First-principles data

Q: What does DFT-r2SCAN give for the (101) surface of ScInSiO5 [Pnma]?
A: The surface energy σ is 0.79 J/m^2.

Q: What does HSEsol give for AgBiCu₁₅Ga₈Al₇Te₃₂ [P1]?
A: The computed electronic band gap is 1.21 eV.

Q: What does DFT-r2SCAN give for the (051) surface of Fe₂Ga₅N₇ [Imm2] (remark: may be polar)?
A: The surface energy σ is 2.33 J/m^2.

Task: estimate the r2SCAN+rVV10 result for Cs₄Nb₂₀S₄₁ [R3m].
Answer: cell volume per atom 25.7 Å³ per atom